r2SCAN predicts that SmBiV2O8 (I-4m2) (remark: without LO-TO splitting) has a highest Γ-point phonon frequency of 893 cm⁻¹.
r2SCAN predicts that ScTaS4 (P2/m) (remark: without LO-TO splitting) has a highest Γ-point phonon frequency of 363 cm⁻¹.